{"compound": "BeHg3S2Se2", "space_group": "Fmm2", "system": "+2% biaxial strain in the (001) plane", "method": "hybrid DFT (HSE06)", "longest distance from Be to its first shell of neighbours [Å]": 2.293, "strain normal to the (001) plane [%]": -2.606}
{"compound": "Be4SO3", "space_group": "Amm2", "system": "+2% biaxial strain in the (001) plane", "method": "DFT (r2SCAN)", "longest distance from Be to its first shell of neighbours [Å]": 1.819, "strain normal to the (001) plane [%]": -1.057}
{"compound": "BeZn3S2Se2", "space_group": "Cmm2", "method": "DFT (r2SCAN)", "longest distance from Be to its first shell of neighbours [Å]": 2.261}
{"compound": "BeZnTe2", "space_group": "Pmn2_1", "method": "DFT (r2SCAN)", "longest distance from Be to its first shell of neighbours [Å]": 2.494}
{"compound": "wurtzite-derived beryllium silicon nitride", "system": "at 10 GPa", "method": "DFT (r2SCAN)", "longest distance from Be to its first shell of neighbours [Å]": 1.751, "change in volume [%]": -3.858}
{"compound": "BeZnSe2", "space_group": "Pna2_1", "system": "at 6 GPa", "method": "DFT (r2SCAN)", "longest distance from Be to its first shell of neighbours [Å]": 2.195, "change in volume [%]": -6.958}